With r2SCAN, we obtain for Ba2AgPtO6 in I4/m a B$_{0}$ of 101 GPa.